Simulation summary

formula	case	method	remark	result
AlHCl* → AlCl* + H* on the Al-terminated RuAl(100) surface	-	harmonic transition-state theory on RPBE//rev-vdW-DF2	-	log10 of the forward rate constant in s⁻¹ at 200 °C 4.0; log10 of the forward rate constant in s⁻¹ at 300 °C 5.6; log10 of the forward rate constant in s⁻¹ at 400 °C 6.7; log10 of the site-normalized backward rate constant in s⁻¹ at unit coverages, 300 °C 9.6
fluorine-assisted abstraction N2H4* + F* → NH2NH* + HF* on Ir(111) precovered with 11.6 F per nm²	1.03 nm² surface supercell	harmonic transition-state theory on rev-vdW-DF2	this method missed its lab check on clean surfaces' barriers; a lower minimum lies just before the saddle; may be too fast, as any rise to the separated fragments isn't counted	200 °C forward rate constant per site at unit coverages, log10(k/s⁻¹) 7.1; 300 °C forward rate constant per site at unit coverages, log10(k/s⁻¹) 8.2; 400 °C forward rate constant per site at unit coverages, log10(k/s⁻¹) 9.0
reaction cyclo[CH2CH2CHCHCH]* → CpH* + H* on Si-terminated MnP-type RhSi(011) (axes b < a < c)	-	harmonic transition-state theory on optB88-vdW//rev-vdW-DF2	the same calculation in rev-vdW-DF2 missed its lab check on barriers	log10 of the forward rate constant in s⁻¹ at 200 °C 6.0; log10 of the forward rate constant in s⁻¹ at 300 °C 7.4; log10 of the forward rate constant in s⁻¹ at 400 °C 8.3; log10 of the site-normalized backward rate constant in s⁻¹ at unit coverages, 300 °C 5.5
MoF5 + SiH3 → MoF4 + SiH3F reaction with all species adsorbed on Si-terminated Mo3Si(110)	-	harmonic transition-state theory on r2SCAN+rVV10//rev-vdW-DF2	the same calculation in rev-vdW-DF2 missed its lab check on barriers	200 °C forward rate constant per site at unit coverages, log10(k/s⁻¹) 6.9; 300 °C forward rate constant per site at unit coverages, log10(k/s⁻¹) 7.9; 400 °C forward rate constant per site at unit coverages, log10(k/s⁻¹) 8.6